## BiGe2La5 in I4/mcm, no. 140
r2SCAN meta-GGA results
modulus of rigidity: 26.3 GPa
Young's modulus: 66.8 GPa
Poisson's ratio: 0.27
mass density: 6.83 g/cm³
bulk modulus (K): 47.7 GPa
universal anisotropic index: 0.15

## Ca3MgSn2 in Ibam, no. 72
r2SCAN meta-GGA results
average volume per atom: 30.5 Å³ per atom

## PtSe6Ta2 in C2/m, no. 12
r²SCAN+rVV10 results
average volume per atom: 22.3 Å³ per atom

## GaO11V3Zn2 in P-1, no. 2
r²SCAN + SOC results
hole-band spin splitting: 0.00 meV
valence-band spin-splitting strength α_v: 0.00 eV Å
conduction-band spin splitting Δ_c: 0.00 meV
spin-splitting coefficient α_CB: 0.00 eV Å

## LaN3Np in Imma, no. 74
r2SCAN meta-GGA results
VB1–VB2 splitting in the spin channel of the VBM: 0.17 eV

## PdAu3Al2 in C2/m
r2SCAN meta-GGA results
intensity reflection coefficient at 450 nm: 54 %
intensity reflection coefficient at 550 nm: 64 %
intensity reflection coefficient at 633 nm: 70 %
intensity reflection coefficient at 650 nm: 71 %

## ScCrPt6 in P4/mmm
r2SCAN meta-GGA results
ΔH_f: -0.71 eV/atom

## V4W5 in C2/m, no. 12
r2SCAN meta-GGA results
real part of the dielectric constant at a wavelength of 633 nm: -1.6
imaginary part of the relative permittivity at 633 nm: 25

## AsCl2PSr4 in P2/m, no. 10
r²SCAN+rVV10 results
electron occupation of the 4s subshell per arsenic atom: 1.8
occupied As 4s band center relative to the valence band maximum: -8.77 eV
electron occupation of the 4p subshell per arsenic atom: 5.0
occupied As 4p band center relative to the valence band maximum: -0.66 eV
electron occupation of the 3p subshell per phosphorus atom: 5.0
occupied P 3p band center relative to the valence band maximum: -0.74 eV

## AsCs2S5 in P-1, no. 2
r²SCAN + SOC results
hole-band spin splitting: 0.00 meV
valence-band spin-splitting strength α_v: 0.00 eV Å
conduction-band spin splitting Δ_c: 0.00 meV
spin-splitting coefficient α_CB: 0.00 eV Å

## CuSn4Y2 in Amm2, no. 38
r2SCAN meta-GGA results
average volume per atom: 24.4 Å³ per atom

## Ga2LaNiPt in P4/nmm, no. 129
r2SCAN meta-GGA results
calculated band gap with SOC: 0.00 eV